crystal & space group & case & functional & remark & result \\
\hline
Bi₂O₂Se & I4/mmm & F dopant on an O site (FO), 1 out of 10 & PBEsol & - & cell parameter a 3.872 Å; lattice parameter c 12.31 Å; average bond length at the dopant site (4 nearest neighbors) 2.468 Å; volume change per atom 1.007 % \\
Zr₂AlAsTe₂ & P4̄m2 & - & PBEsol & - & mean density of states in a window of roughly ±0.4 eV centred on E_F 0.221 states/eV per atom \\
SrPd₂Ge₂ & I4/mmm & (100) slab, 6.5 Å slab & MACE-MPA-0 (machine-learned potential) & - & surface formation energy 0.82 J/m^2 \\
Ga₄TeSe₃ & P3m1 & neutral Ga antisite on the Te site (GaTe), supercell size: 32 atoms, reference: pure elements & LDA & doubtful: it includes the strain energy of another functional's geometry & energy of formation 2.69 eV \\
In₂Ga₃As₃Sb₂ & P1 & Ge dopant on a Sb site (GeSb) (next to 1 Ga and 3 In), 1 out of 6 & PBEsol & doubtful & substitutional energy 0.41 eV \\
ScInN2 & R-3m & (10-10) surface, 5.6 Å film & PET-OMat-S (machine-learned potential) & - & surface formation energy 2.22 J/m^2 \\
Mg3ZnSn2Ge2N8 & P1 & - & PET-OMat-S (machine-learned potential) & - & enthalpy of formation -0.41 eV per atom \\
CaMg₂I₆ & C2/m & freestanding sheet, 1-layer slab & PBE+D3 & doubtful: it includes the strain energy of another functional's geometry & enthalpy of formation -1.45 eV per atom \\
InGa₂Al₃As₆ & Cm & (010) slab, 18.3 Å slab & HSE06@PBE & - & calculated direct gap E_g,dir 1.750 eV \\
PtAu & R3̄m & (112̄0) slab, 8.4 Å slab & SevenNet-0 (machine-learned potential) & - & surface formation energy 1.35 J/m^2 \\
CoNiSi₂ & Pmn2₁ & (010) slab, 10.4 Å slab & LDA & - & mean density of states in a window of roughly ±0.2 eV centred on E_F 0.686 states/eV per atom \\
Ge₁₀SiCP₁₂ & - & freestanding sheet & PBEsol & - & average nearest-neighbour interatomic distance 2.247 Å; distance between the outermost atomic planes 4.648 Å; cell parameter a 7.112 Å; b-axis lattice constant 10.63 Å; mean separation ⟨d⟩ between silicon and its 4 closest neighbors 2.349 Å; mean separation ⟨d⟩ between carbon and its 4 closest neighbors 1.959 Å \\
RuB₂ & - & (100) slab, ca. 7 Å thick, outermost ruthenium exchanged for iridium & r2SCAN+rVV10 & - & E_vac − E_F 5.33 eV \\
α-quartz GeO2 & P3221 & (0001) surface, 5.7 Å film & PBE+D3 & - & E_vac − E_VBM 8.07 eV \\
baddeleyite-type HfO₂ & - & (010) slab, 10.4 Å slab & PBE & - & surface formation energy 2.46 J/m^2 \\
Zr₃CN₂ & P3̄m1 & (101̄0) slab, 11.3 Å slab & PBEsol & - & E_vac − E_F 3.56 eV \\
CdBiO₂Br & P2₁/m & (010) slab, 6.3 Å slab & PBEsol & - & electron affinity 3.08 eV \\
Ge₃N₄ & I4̄3d & neutral missing N atom (VN), N-rich limit, 28-atom supercell & PBE & - & energy of formation 2.22 eV \\
AlTaO4 & Pbcn & (010) surface, 17.1 Å film & PBE & - & average nearest-neighbour interatomic distance 1.864 Å; slab thickness between the outermost nuclei 15.83 Å; closest atom–atom distance 1.780 Å \\
InGa₃Al₂N₆ & P3m1 & Cd dopant on an Al site (CdAl) (site 2 of 2), 1 out of 6 & PBEsol & - & substitutional energy 5.11 eV \\
BiVS2Se2 & Pm & - & SCAN & - & calculated band gap 0.00 eV \\
TaNbP₂ & Imm2 & neutral missing Ta atom (VTa), supercell size: 36 atoms, reference: pure elements & vdW-DF-C09 & doubtful: it includes the strain energy of another functional's geometry & energy of formation 4.61 eV \\
VCr & Pm3̄m & - & PBEsol & doubtful & mixing energy relative to V and Cr in the Im3̄m structure -86.53 meV/atom \\
GaAlP₂ & P3m1 & (112̄0) slab, 3.9 Å slab & PET-OMat-S (machine-learned potential) & - & surface formation energy 0.62 J/m^2 \\